Computed values

host Hf-O bond close to the interface of an amorphous HfO₂ film on amorphous InGa₃Zn₂O₈, 3.0 Å into the amorphous HfO2 from interface 1, total charge 0, reaction: among the atoms of Hf-O + HF, a step that breaks O-Hf, O-H, O-Hf, O-Hf, Hf-O, Hf-O and Hf-F and forms Zn-O, O-Hf, O-Hf, O-Hf, O-Hf, O-Hf, O-H, Hf-F, Hf-O, Hf-F and Hf-O by DFT-HSE06 (remark: one path at one site in one model; a more direct path may be much lower; may include a change elsewhere in the stack; more than one step, with one saddle converged; not checked against measurements) -> activation barrier in the forward direction 1.02 eV, energy of the transition state relative to the final state 0.97 eV
HfN (hafnium nitride) (space group Fm-3m, No. 225), Si_N by DFT-r2SCAN -> Bader charge on Si -1.81 e, atomic magnetic moment of silicon 0.0 μB, V_rel 13.8 Å³, closest Si-Hf contact 2.39 Å